Calculations on KCd₂InSe₂S₂ (#42) with PET-OMat-S+D3(BJ) (machine-learned potential) yield a lowest ω_opt(Γ) (< 0 if imaginary) of 41.52 cm-1. Calculations on In₃GaAl₃Sb₇ (#160) with DFT-PBEsol yield a second-order elastic constant C44 of 22.08 GPa, a Poisson's ratio (Voigt–Reuss–Hill average) of 0.282, a Vickers hardness (empirical model) of 3.696 GPa, a v_L (polycrystal) of 3.977 km/s, a polycrystalline transverse sound velocity of 2.191 km/s and a Debye temperature derived from elastic moduli of 230.6 K. With MACE-MPA-0 (machine-learned potential), we obtain for MnAg3S4 (I-42m) a second-order elastic constant C44 of 14.30 GPa, a Poisson's ratio (Voigt–Reuss–Hill average) of 0.408, a v_L (polycrystal) of 3.865 km/s, a polycrystalline transverse sound velocity of 1.525 km/s and a Debye temperature derived from elastic moduli of 182.3 K. With MACE-MPA-0 (machine-learned potential), we obtain for MoCrN (#129) a second-order elastic constant C44 of 65.74 GPa, a Poisson's ratio (Voigt–Reuss–Hill average) of 0.351, a v_L (polycrystal) of 6.867 km/s, a polycrystalline transverse sound velocity of 3.292 km/s and a Debye temperature derived from elastic moduli of 498.0 K. Calculations on AcCuSO₆ (#149) with DFT-r2SCAN yield an effective mass of electrons of 1.80 m_0. With DFT-HSE06, we obtain for CaPtCu₂ (#160) (remark: without LO-TO splitting) a highest optical phonon frequency at Γ of 230 cm-1. With PET-OMAD-S (machine-learned potential), we obtain for BaMg₃Se₄ (#221) a compression modulus of 53 GPa. Calculations on NaK₃ZrSe₄ (#215) (constrained to the NaAg₃ZrSe₄ lattice) with DFT-HSE06 yield a calculated lowest direct band-gap energy E_dir of 2.523 eV. Calculations on MnFePt (#44) with DFT-PBEsol (remark: not the ground state) yield a D(E) averaged from about 0.2 eV below to about 0.2 eV above E_F of 1.262 states/eV per atom, an average v_F of 2.802 10⁵ m/s, a spin polarization around the Fermi energy of 19.38 %, a G_H of 65.97 GPa, a Hill Young's modulus E_H of 167.3 GPa and a maximum local spin moment of 2.954 μB. With DFT-PBEsol, we obtain for Ti₂Co₃Al (#123) a calculated energy band gap of 0.0 eV. With mBEEF, we obtain for BeCdGeTe₄ (#82) a calculated energy band gap of 1.0 eV. With DFT-HSE06, we obtain for CoPtNi4 (P2/m) (remark: doubtful: it relaxed to a cell whose proportions differ from the given one's by over 8%) a net magnetization of 1.0 μB/atom. With DFT-HSE06, we obtain for LiLa₂AuO₂Se₂ (#115) (+1.6% (001) biaxial strain) a calculated lowest direct band-gap energy E_dir of 2.116 eV. Calculations on Ga₂Te₂S (#9) with DFT-HSE06 (remark: doubtful: it includes the strain energy of another functional's geometry) yield a formation energy referenced to the I41md phases of Ga₂S₃ and Ga₂Te₃ of -10.62 meV per atom. With DFT-PBEsol, we obtain for Ru₂Rh (#139) a phonon-limited in-plane resistivity ρ_ab at 300 K of 7.115 uOhm cm, a ρ_ph(300 K) along c of 9.585 uOhm cm and an average distance an electron travels between collisions at 300 K of 7.212 nm. With EAM (force field), we obtain for Ti₂Pt (#139) (remark: without LO-TO splitting) a highest optical phonon frequency at Γ of 262 cm-1. Calculations on CaIrZn (#74) with DFT-r2SCAN yield a volume of 18 Å³ per atom. Calculations on YScSe₂ (#123) with DFT-HSE06 yield a compression modulus of 86 GPa. With DFT-r2SCAN, we obtain for CuAu2BiIn (P3m1) (remark: without LO-TO splitting) a highest optical phonon frequency at Γ of 148 cm-1. With DFT-PBEsol, we obtain for ScLiSSe (R3m) a formation energy from the elements of -1.7 eV atom⁻¹. Calculations on KLi₆PO₆ (#166) with HSE06+BSE yield a ground-state direct-exciton binding energy of 0.878 eV and a n at 589 nm including e–h interaction of 1.767. Calculations on FePdNi (#107) with DFT-PBEsol yield a v_L (polycrystal) of 5.662 km/s, a polycrystalline transverse sound velocity of 2.935 km/s and a Debye temperature derived from elastic moduli of 424.6 K. With PET-OMat-S+D3(BJ) (machine-learned potential), we obtain for HfSe₂I₂ (#12) a G_H of 11.90 GPa, a Hill Young's modulus E_H of 29.83 GPa and a Poisson's ratio (Voigt–Reuss–Hill average) of 0.254. Calculations on BaGe₂ (#164) (constrained to the BaSi₂ lattice) with MGGAC yield a D(E) averaged from about 0.2 eV below to about 0.2 eV above E_F of 0.093 states/eV per atom.